{"compound": "Th3Bi4", "space_group": "I-43d, cubic", "method": "r²SCAN and r²SCAN+rVV10", "high-frequency dielectric constant": 29.1, "ionic permittivity": 9.47, "index of refraction (n)": 5.40, "optical birefringence": 0.000, "normal-incidence reflectance below the band gap": 0.472, "electronic part of the polarisability (αel) [Å³ per formula unit]": 47.9}
{"compound": "BaSc2S4", "space_group": "Pnma, orthorhombic", "system": "p-type conduction", "method": "HSE06 with spin–orbit coupling", "Seebeck coefficient α for a doping density of 1e+18/cm³ at 600 K [μV/K]": 602, "Seebeck coefficient α for a doping density of 1e+19/cm³ at 600 K [μV/K]": 406, "Seebeck coefficient α for a doping density of 1e+20/cm³ at 600 K [μV/K]": 222, "Seebeck coefficient α for a doping density of 1e+21/cm³ at 600 K [μV/K]": 90}
{"compound": "alpha-quartz silicon(IV) oxide", "method": "r2SCAN", "Frohlich mass (hole) [mₑ]": 6.0, "Frohlich mass (electron) [mₑ]": 0.50}
{"compound": "BaIrIn4", "space_group": "Pmma", "method": "HSE06 with spin–orbit coupling", "ni(300 K) [cm⁻³]": 3e+21, "ni(600 K) [cm⁻³]": 3e+21, "ni(900 K) [cm⁻³]": 3.1e+21}
{"compound": "copper(II) metavanadate", "space_group": "P-1, triclinic", "method": "r2SCAN", "% change in a per 1% change in cell volume": 0.12, "axial strain εb (%) at a volume strain of 1%": 0.35, "percent expansion of the c axis for 1% volume expansion": 0.17}
{"compound": "Cu2ZrTeSeS", "space_group": "C2/m, monoclinic", "method": "r2SCAN", "u_rms(Cu) along a at 298 K [Å]": 0.121, "root-mean-square displacement of copper atoms along b at 298 K [Å]": 0.119, "rms displacement of Cu along c at 298 K [Å]": 0.121, "u_rms(Zr) along a at 298 K [Å]": 0.090, "root-mean-square displacement of zirconium atoms along b at 298 K [Å]": 0.091, "rms displacement of Zr along c at 298 K [Å]": 0.098}
{"compound": "Li2HgGeSe4", "space_group": "I-42m, tetragonal", "system": "absolute temperature 300 K", "method": "r²SCAN+rVV10", "κL along a in a single 100 nm grain [W m⁻¹ K⁻¹]": 1.4, "lattice thermal conductivity κL of an individual 100 nm crystallite along the b axis [W m⁻¹ K⁻¹]": 1.4, "c-axis lattice thermal conductivity of a single 100 nm grain [W m⁻¹ K⁻¹]": 0.83}
{"compound": "InSb2S4Cl", "space_group": "C2/m, monoclinic", "method": "r²SCAN+rVV10 and r²SCAN", "frequency of the strongest IR mode [cm^-1]": 114, "integrated intensity of the strongest infrared absorption band [km/mol]": 1715, "total IR intensity [km/mol]": 4669, "highest infrared-active longitudinal optical mode frequency [cm^-1]": 348}